HISS+SOC predicts that tetragonal Zr-Ru-In compound Zr2Ru3In (P4/mmm) (constrained to the Ta2Ru3In lattice) has a theoretical band gap of 0.00 eV. DFT-HSE06 gives cubic ordered PbSe0.75S0.25 (Pm-3m) a theoretical band gap of 0.61 eV. DFT-PBEsol gives AgF3 (P6322) a theoretical band gap of 0.00 eV. DFT-PBEsol gives trigonal copper oxide Cu3O (P-31m) (at 3 gigapascals) a theoretical band gap of 0.00 eV.